DFT results

| formula | space group | case | theory | remark | result | experiment |
|---|---|---|---|---|---|---|
| ordered In0.6Al0.4As | R3m | 3 GPa | HSE06 hybrid DFT | - | lowest optical phonon at the zone centre (negative if imaginary) 34.71 cm⁻¹ | - |
| CaCuIn5 | P4/mmm | - | DFT (PBEsol) | - | resistivity at 300 K 16 μΩ cm | - |
| α-cobalt metal | P6_3/mmc | +1.5% shear deformation between [1-100] and [0001] | LDA (VWN) | - | net magnetic moment 1.5 μB per atom | unstrained Co (P63/mmc): saturation moment per atom 1.72 μB (extrapolated to 0 K) |
| NaAg4Br5 | I4/mmm | - | AM05 | doubtful: it includes the strain energy of another functional's geometry | formation energy -0.5 eV per atom | - |